DFT results

| formula | symmetry | theory | magnetic anisotropy constant K [MJ/m³] | MCA energy [meV per magnetic atom] |
|---|---|---|---|---|
| V₄MoMn | No. 123 | r²SCAN+SOC | -0.039 | -0.0065 |